Computed values

When Sn on the In site in tetragonal magnesium indium sulfide (#141) (1 in 8) is calculated with RPBE (remark: doubtful: it includes the strain energy of another functional's geometry), the substitution energy E_sub is 0.9 eV.